GaAl$_3$PSb$_3$ (Cm) by DFT (PBEsol) => longitudinal wave velocity of the polycrystalline aggregate 4.903 km/s, polycrystalline transverse sound velocity 2.757 km/s, Debye temperature from elastic constants 305.6 K